Computed values

Compound	Case	Theory	Remark	E_seg,min (bulk interstitial reference in WSi2, negative = bound) [eV]
interstitial B at the (211) twin boundary in C11b WSi2	one solute atom per 0.85 nm²	GGA-PBEsol	not checked against measurements	-1.85